DFT results

Q: What does r2SCAN give for the point defect V_Ti[0] (site 3 of 3) in Ti5Te in Cmmm, No. 65 (Ti-rich limit, 36-atom supercell)?
A: The formation energy is 1.88 eV.

Q: What does r2SCAN give for Sc substituting for Hf (next to 2 Au, 6 Hf and 5 Zn) in Hf4AuZn3 in Pmm2 (1 in 16)?
A: The density of states within about 0.4 eV of the Fermi level is 0.784 states/eV per atom.

Q: What does PET-OMat-S (machine-learned potential) give for the point defect V_Yb[0] in Yb4Rh7As6 in Im-3m, No. 229 (supercell size: 34 atoms, reference: pure elements)?
A: The formation energy is 2.80 eV.

Q: What does WC give for ScCu2Si in Cmcm, No. 63?
A: The density of states within about 0.2 eV of the Fermi level is 0.417 states/eV per atom.

Q: What does HSE06+D3(BJ) give for the point defect Li_In in InSiTe3 in P-31m, No. 162 (substitution level 1/6) (remark: doubtful: it includes the strain energy of another functional's geometry)?
A: The substitution energy is 0.73 eV.

Task: estimate the PBEsol result for the point defect V_Si[0] (site 3 of 3) in Zr2RhPt3Si4 in P-4m2, No. 115 (40-atom host supercell).
Answer: density of states within about 0.4 eV of the Fermi level 0.343 states/eV per atom

Q: What does HSE06+D3(BJ) give for As substituting for Te (site 7 of 8) in NbWMo2Te8 in Pm (1 in 32)?
A: The density of states within about 0.4 eV of the Fermi level is 0.235 states/eV per atom.

Q: What does GW (G0W0 from r2SCAN) give for the point defect V_Mn[0] (site 2 of 3) in Mn3WO6 in R3, No. 146 (40-atom host supercell)?
A: The computed widest gap near the Fermi level is 3.038 eV and the computed gap between filled and empty levels is 3.038 eV.

Task: estimate the PBEsol result for a (10-10)-oriented CoPdSn2 surface in P-3m1, No. 164 (slab thickness = 3.4 Å).
Answer: magnetic moment 0.28 μB per atom

Task: estimate the BEEF-vdW result for the (010) surface of NbPtSi in Pnma (3.8 Å film).
Answer: density of states within about 0.2 eV of the Fermi level 0.744 states/eV per atom

Q: What does PBEsol give for the point defect V_K[0] in KNaS in P4/nmm, No. 129 (supercell size: 24 atoms, reference: pure elements)?
A: The formation energy is 2.99 eV.

Q: What does PBEsol give for RbK4CuSb2 in R-3m, No. 166?
A: The electron effective mass is 0.19 electron masses.